Crystal & Symmetry & System & Method & Remark & Result \\
\hline
the third intermediate in the aqueous cleavage of the Si-N bond of SiF3-N(SiH3)2 (a cluster model of silicon nitride) by water & - & 4 further explicit waters, in pure water, associative path; at this point: adduct & B3LYP-D4/C-PCM & - & length of the Si–N bond to the leaving group 1.990 angstrom; Si-O bond length (entering group) 1.640 angstrom; angle of the new bond relative to the bond to the leaving group 88 degrees \\
GaP & F-43m & substitutional Si on the P site at a perfect screw dislocation, Burgers vector 1/2⟨110⟩, line along ⟨110⟩, core structure: glide set, reconstructed with a double period, one defect per 15.4 Å of line & r²SCAN & - & d_NN(Si), bulk, q = -1 2.35 angstrom; q_Löwdin(Si), bulk, defect charge -1 -0.08 e \\
2H-WS2 (P63/mmc) with F on 1% of the S sites (3.7×10²⁰ cm⁻³) & - & bulk layered crystal, periodic array of neutral dopants, at the undoped r2SCAN+rVV10 lattice, site symmetry m, no spin-orbit coupling & LAK on r²SCAN+rVV10 geometries & not checked against measurements; another form is close in energy, and other methods may prefer it & computed average position of the spin-majority impurity-derived gap band with respect to the valence band top 0.14 eV; computed onset of the in-gap majority-spin impurity band (VBM set to zero) 0.14 eV; computed majority-spin in-gap impurity band maximum above the valence band edge 0.15 eV; occupation of the spin-up (majority) impurity band in the bandgap 100 %; weight of the majority-spin in-gap impurity states on the F site 6 %; projection of the spin-up (majority) in-gap impurity band onto the atoms adjacent to F 61 % \\
ferroelectric orthorhombic HfO2 & - & F–La complex (F_O–La_Hf), charge -1, spin 1/2, on the O site with 3 Hf at a mean 2.10 Å, about C1 symmetry, nucleus: Hf with 7 O at 2.06 to 2.22 Å, 3.36 Å from the atom with the most spin & HSE06 & this charge is never the stable one; the electron may be partly the host's own & site spin magnetisation (Voronoi-cell integration) 0.018 electrons; l = 0 projected spin population in the atom's PAW sphere 0.001 electrons; p-orbital spin population in the atom's PAW sphere 0.001 electrons; d-orbital spin population in the atom's PAW sphere 0.017 electrons \\
dimerized Si(100) (2×1) with a monolayer of H, one on each dimer atom & - & adsorbed product of the step Si-H* + CoCp2 → Si-C5H5* + CoH(C5H5), surface coverage 0.85 nm⁻² & r²SCAN on r²SCAN+rVV10 geometries & the product may have lower forms & ΔVL on adsorption with respect to the adsorbate-free substrate -0.08 eV \\
gaseous YH(NHMe)2 & - & name: hydridobis(methylamido)yttrium & G0W0@ωB97X-D3(BJ)//ωB97X-D3(BJ) & not checked against measurements & binding energy of occupied level 1, counted from the highest, with levels of like energy grouped 8.5 eV; binding energy of occupied level 2, counted from the highest, with levels of like energy grouped 8.7 eV; binding energy of occupied level 3, counted from the highest, with levels of like energy grouped 8.9 eV; binding energy of occupied level 4, counted from the highest, with levels of like energy grouped 11.1 eV; binding energy of occupied level 5, counted from the highest, with levels of like energy grouped 13.8 eV; binding energy of occupied level 6, counted from the highest, with levels of like energy grouped 14.6 eV \\
Sn_Ti-doped cubic SrTiO3 (Pm-3m) at 3.7% Ti-site occupancy (6.2×10^20 cm^-3) & - & periodic charge-neutral doping, pristine r2SCAN lattice constants, SOC not included & TASK on r²SCAN geometries & not checked against measurements; forms that distort the whole host were lower & shift of the lowest split CBM level upon doping 0.027 eV; unfolded spectral weight of the lowest component of the split conduction band minimum 80 %; doping-induced shift of the second-lowest level of the split conduction band edge 0.304 eV; spectral weight of the second-lowest level formed by splitting of the conduction band edge E_c 15 % \\
Si3H8* → SiH3SiHSiH3* + H* on Si-terminated RhSi(011) (MnP type, b < a < c) with 10.1 F nm⁻² preadsorbed & - & in-plane cell area 1.58 nm² & harmonic transition-state theory on RPBE//rev-vdW-DF2 & the surface itself rearranges; the layer rearranges into a lower form than its reference; the layer has a lower arrangement that the search missed; counts from the reactant's rearranged layer; the top may be too high, as its layer is in a higher form than the reactant's; may include a further rebuilding of the surface; DFT didn't follow the whole path; the reactant is unbound in this method, so this means little & 200 °C forward rate constant, log10(k/s⁻¹) 8.9; 300 °C forward rate constant, log10(k/s⁻¹) 9.6; 400 °C forward rate constant, log10(k/s⁻¹) 10.1 \\
AlN & - & B–Li complex (B_Al–Li_Al), charge -1, spin 1/2, about C1 symmetry, nucleus: B with 4 N at 1.60 to 1.67 Å, part of the defect, 1.6 Å from the atom with the most spin & HSE06 & in a test radical the isotropic part was over 25% off the all-electron value & a_iso(¹¹B) -22.8 MHz; axial part b of the boron-11 hyperfine tensor (where A∥ = a + 2b) 2.53 MHz \\
rutile SnO2 & P42/mnm & Fe on Sn's site, net spin 4 μB at charge 0 and 5 μB at charge -1 & HSE06 & such values missed their lab check & photoluminescence linewidth at 0 K for recombination of a conduction-band electron with the defect in charge state 0 0.61 eV \\
the reaction Al(N(CH3)2)I* → Al(N(CH3)2)* + I* on Al/Cu-terminated θ-CuAl2(101) & - & - & rev-vdW-DF2 & this method puts whole depositions too far uphill & energy of reaction with all species adsorbed separately 0.00 eV \\
tetragonal SrTiO3 & - & Al-for-Ti substitution, net spin moment: 2 μB for charge +1, 1 μB for charge 0 & DD-r²SCAN & one charge is never the lowest (negative U); depends on the cell's size; may include a distortion of the host itself; such values missed their lab check & vertical emission energy for radiative capture of an electron by the defect in charge state +1 1.96 eV; optical ionization energy (vertical) for hole detrapping from charge +1 1.79 eV \\
gas-phase dissociation TiCl3(dmp) → TiCl2(dmp) + Cl & - & dmp: 3-dimethylaminopropyl & r²SCAN-D4//ωB97X-D3(BJ) & not checked against measurements & bond dissociation energy (BDE) at 0 K 3.93 eV \\
amorphous In-Ga-Zn oxide (In:Ga:Zn = 1:4:1) & - & O atom (bonded to 1 In and 3 Ga; to 3 Ga without the defect; 3.43 Å from the defect) at interstitial H (charge +1; as a hydroxyl; nearest metals Zn at 2.5 Å, Ga at 2.6 Å, In at 2.6 Å, Ga at 2.8 Å and Ga at 2.8 Å) & r²SCAN & such values missed their lab check; a learned potential made the glass; includes a lasting rearrangement of the glass & nuclear quadrupole coupling constant C_Q of ¹⁷O 3.38 MHz; asymmetry parameter of the nuclear quadrupole interaction 0.41 \\
OH-terminated amorphous Al2O3 (7.2 OH nm⁻²) & - & Zr atom (in C8H25N4Zr; bonded to 4 N, and to 2 O of the surface) of reacted Zr(NMe2)4 (turned into C8H25N4Zr (with H from the slab, on O)), surface coverage 0.45 nm⁻² & r²SCAN+rVV10 & one small patch, and a learned potential made the glass; the surface is metastable, as it has a lower form; other products may be lower & minimum Zr–N bond length 2.06 angstrom; maximum bond distance r_max(Zr–N) 2.58 angstrom; shortest Zr(adsorbate)–O(surface) bond length 2.16 angstrom; d_max(Zr–O_surf) 2.38 angstrom; height above the topmost non-hydrogen atom of the adsorbate-free surface 1.4 angstrom \\
HfZrO4 & Pc & Zn on Hf's site, net spin 1 μB at charge -1 and 0 μB at charge -2 & DD-r²SCAN & one charge is never the lowest (negative U) & (−/2−) thermodynamic transition level above the valence band edge 1.47 eV; (−/2−) thermodynamic transition level below the conduction band edge 4.86 eV \\
surface reaction Mo(N(CH3)2)4(ads) → Mo(CH3NCH2)(N(CH3)2)3(ads) + H(ads) on Mo(321) at a preadsorbed Si coverage of 5.4 nm⁻² & - & in-plane cell area 1.67 nm² & harmonic transition-state theory on r²SCAN+rVV10//rev-vdW-DF2 & the same calculation in rev-vdW-DF2 missed its lab check on clean surfaces' barriers; may be too fast, as any rise to the separated fragments isn't counted & 200 °C forward rate constant, log10(k/s⁻¹) 7.6; 300 °C forward rate constant, log10(k/s⁻¹) 8.6; 400 °C forward rate constant, log10(k/s⁻¹) 9.3; log10 of the probability of reaction per surface impingement from the gas at 300 °C 0.0 \\
diamond (111) face with all other surface sites capped by H atoms & - & reaction NH3(g) → NH2* + H* (dissociative adsorption) at two neighbouring top atoms (bare C and bare C), A = 0.88 nm² per surface cell & r²SCAN+rVV10 & its electronic state is in doubt & transition-state interatomic distance of the N–C bond made in the reaction 3.62 angstrom; transition-state interatomic distance of the H–C bond made in the reaction 1.26 angstrom; TS bond length of the N–H bond that is cleaved 1.39 angstrom; lower bound on ν‡ (imaginary mode, absolute value) 1076 cm⁻¹ \\
amorphous oxide with a metal composition of In:Ga:Zn = 1:1:2 & - & O atom (bonded to 1 In, 1 Ga and 1 Zn; to 2 In, 1 Ga and 1 Zn without the defect; 2.43 Å from the defect) at an O vacancy with one H 3.1 Å away (charge -1; as H on metal; the missing O was bonded to 1 In, 1 Ga and 2 Zn; the metals nearest to the vacant site are In at 1.7 Å, In at 2.1 Å, Zn at 2.2 Å, Ga at 2.7 Å and Zn at 3.2 Å) & r²SCAN & such values missed their lab check; a learned potential made the glass; metals trap two of the electrons, and in HSE06 such forms are almost never as stable as charge +1; includes a lasting rearrangement of the glass & nuclear quadrupole coupling constant C_Q of ¹⁷O 4.44 MHz; asymmetry parameter of the nuclear quadrupole interaction 0.54 \\
vapor-phase conversion of SiCl2(CH2CH3)2 and Zn(C2H5)2 into SiCl(CH2CH3)3 and Zn(C2H5)Cl by exchange of ligands & - & - & ωB97X-D3(BJ) & - & length of the newly formed Si–C bond in the first product 1.87 angstrom; Mayer's bond order for the new silicon-carbon bond in the first-listed product 1.10; Hirshfeld charge of Si in the first product 0.37 e; new Zn–Cl bond length in the second product 2.11 angstrom; MBO of the newly formed Zn–Cl bond in product 2 1.02; Hirshfeld charge on Zn in the second product 0.50 e \\
clean (11-20) surface of the 4H polytype of SiC & - & Si atom (in ClH2Si; bonded to 2 H and Cl, and to C of the surface) of reacted SiH2Cl2 (split into ClH2Si (on C and Si) and Cl (on Si)), surface coverage 0.93 nm⁻² & r²SCAN ΔSCF on r²SCAN+rVV10 geometries & its lab check passed, but had no case like this; other products may be lower & Si 2p3/2 BE (vs. E_vac of the adsorbate-free surface, one-point calibration to experiment) 107.22 eV; Si 2p3/2 BE shift from the substrate signal 1.68 eV; initial-state component of the Si 2p3/2 binding energy shift with respect to the substrate line 1.38 eV; final-state (screening) contribution to the Si 2p3/2 binding energy shift from the substrate line 0.30 eV \\
polar orthorhombic HfO2 (space group Pca2_1) with 12.5% of the cations replaced by La and 6.25% of the anions replaced by F & - & fully relaxed, one Hf28La4O60F4 special quasirandom structure (SQS), single-domain, x_1 along the long axis and x_3 along P, with P referenced to fluorite & r²SCAN & not checked against measurements & stress-form piezoelectric constant (e33) -1.04 C/m²; stress-form piezoelectric constant (e31) -1.83 C/m²; stress-form piezoelectric constant (e32) -1.16 C/m²; stress-form piezoelectric constant (e15) -0.27 C/m²; stress-form piezoelectric constant (e24) 0.54 C/m² \\
single Al atom adsorbed on the Au(111) surface at a biaxial tensile strain of 1.5% & - & - & r²SCAN+rVV10 & - & shortest distance to an Au atom at the transition state of the lowest-barrier hop 2.39 angstrom; perpendicular height at the transition state for the most favourable hop, referenced to the clean surface's highest atom 1.54 angstrom; atoms-in-molecules (AIM) charge at the saddle point of the minimum-barrier hop 1.41 e; magnitude of the adatom's Hirshfeld magnetic moment (spin only) at the easiest hop's transition state 0.00 Bohr magnetons \\
MoSi2 & I4/mmm & Mo-rich by 0.2 at.% & PBEsol + dilute-defect thermodynamics & the same calculation in r2SCAN missed its lab check on diffusion in compounds; a lower path may exist; may not be converged with the cell's size & c-axis effective activation energy for diffusion mediated by Mo vacancies at 300 °C, E_f + E_m 12.39 eV; effective activation energy for diffusion along c via the Mo antisite-vacancy pair at 300 °C (formation + migration) 2.96 eV; effective activation energy for diffusion along c via the Si antisite-vacancy pair at 300 °C (formation + migration) 19.19 eV; effective activation energy for divacancy-mediated diffusion along the c axis at 300 °C (formation + migration) 10.26 eV; effective activation energy of Mo interstitial diffusion along the c axis at 300 °C (formation + migration) 8.33 eV; effective activation energy of Si interstitial diffusion along the c axis at 300 °C (formation + migration) 9.17 eV \\